ωB97X-D3(BJ) run on gas-phase protolysis Mo(CH2CHCH2)Cp(CO)2 + HN(CH3)2 → Mo(N(CH3)2)Cp(CO)2 + CH3CHCH2 finished: Mo–N internuclear separation for the new bond in the first-listed product = 1.95 angstrom, Mo–N Mayer bond order in the first product (new bond) = 0.90, q_Hirshfeld(Mo) in product 1 = 0.40 e, new H–C bond length in the second product = 1.10 angstrom, Mayer bond order of the second product's new hydrogen–carbon bond = 0.96
ωB97X-D3(BJ) run on the gas-phase protolysis Mo(N(CH3)2)4 + (CH3)3CNH2 → Mo((CH3)3CNH)(N(CH3)2)3 + HN(CH3)2 finished: Mo–N internuclear separation for the new bond in the first-listed product = 1.94 angstrom, Mo–N Mayer bond order in the first product (new bond) = 1.03, q_Hirshfeld(Mo) in product 1 = 0.64 e, new H–N bond length in the second product = 1.01 angstrom, Mayer bond order of the second product's new hydrogen–nitrogen bond = 0.98